compound; case; theory; remark; oxygen K-edge XAS onset (0.25 Mb cross-section threshold) [eV]; absorption-weighted mean photon energy ⟨E⟩ at the O K edge from 528 to 548 eV [eV]; O K-edge XANES peak energy (peak 1 of 2) [eV]; hν at the 2nd of 2 O K-edge absorption maxima [eV]
amorphous InGaZnO4 of low density (4.75 g/cm³); O atom (neighbours Ga at 1.86 Å (which has 4 O), Ga at 1.88 Å (4 O), In at 2.16 Å (5 O)), defect-free, quenched sample 2, 1 eV broadening, energy scale calibrated to ZnO's measured peak; r2SCAN with half a core hole; "such values missed their lab check; a learned potential made the glass"; 532.71; 538.83; 536.2; 538.8